Simulation summary

| crystal | symmetry | theory | remark | net spin moment [μB per atom] |
|---|---|---|---|---|
| FeLi₄Sb₂ | P4/nmm | r2SCAN | - | 0.00 |
| GeSeS | Pmmn | r²SCAN+rVV10 | - | 0.00 |
| Ag2TaNbO6 | P21/c | r2SCAN | - | 0.00 |
| Rb2K5ZnSn | P-6m2 | r2SCAN | - | 0.00 |
| NbAc₂O₄N | Pnma | r²SCAN+rVV10 | - | 0.00 |
| Pt3InH | Pm-3m | r2SCAN | - | 0.00 |
| LaSb₂Te | Cmcm | r²SCAN+rVV10 | - | 0.00 |
| TlLiSb₂ | Pmmm | r²SCAN+rVV10 | - | 0.00 |
| PdRh₃Ba₂ | R-3m | r²SCAN+rVV10 | the magnetic order is undecided | 0.17 |
| stannous iodide | P4₂/mmc | r²SCAN+rVV10 | - | 0.00 |
| Ti₃Zn₂O₈ | R-3m | r2SCAN | - | 0.00 |
| PbSn2SeI4 | I4/mcm | r²SCAN+rVV10 | - | 0.00 |